Calculated properties

monoclinic Cu8Al3 [C2/m], (100) surface, film thickness 8.0 Å by hybrid DFT (HSE06) => calculated band gap 0.0 eV
monoclinic Co2Ni8Zn [C2/m], (100) surface, film thickness 6.1 Å by DFT (r2SCAN) => density of states within about 0.2 eV of the Fermi level 0.959 states/eV per atom, spin polarisation near the Fermi level -71.85 %, largest spin moment on one atom 2.195 μB
monoclinic ordered CoSi0.75Ge0.25 [Cm] by BEEF-vdW => calculated band gap 0.0 eV
tetragonal Hf2Ge [I4/mcm], Ru incorporated on the Hf sublattice, 1 out of 16 by DFT (r2SCAN) => substitution energy 1.4 eV
Pu2SbP [P4/mmm] by DFT (PBEsol) => calculated band gap 0.0 eV
CoCu2Al4 [R-3m], (11-20) surface, 4.1 Å film by r2SCAN+rVV10 => work function 4.5 eV
tetragonal Ca2Pd4AgSb3 [P-4m2], neutral Ag-on-Pd antisite defect (site 3 of 3), periodic cell with 30 atoms by DFT (r2SCAN) => density of states within about 0.4 eV of the Fermi level 0.400 states/eV per atom
cubic Mg4Rh8AlSi3 [Pm-3m] by DFT (r2SCAN) => density 8.054 g/cm³, mean distance to the nearest neighbour 2.569 Å, lattice constant a 5.969 Å, mean distance from Si to its 8 nearest neighbours 2.574 Å, mean distance from Al to its 8 nearest neighbours 2.616 Å
tetragonal Ir2RhAl3 [P4/mmm], neutral Rh vacancy, 24-atom cell, chemical potentials of the pure elements by OFR2 => defect formation energy 2.0 eV
orthorhombic Ag2GeSSe2 [Cmc21], (100) surface, film thickness 18.2 Å by r2SCAN+D3(BJ)-ATM => ionization potential 5.6 eV
tetragonal Cs2VOF5 [I4mm], (100) surface, film thickness 12.4 Å by N12-SX => calculated band gap 4.6 eV
V9Se8 [P1], Cl substituting for Se (site 2 of 8), 1 in 16 by hybrid DFT (HSE06) => substitution energy 0.9 eV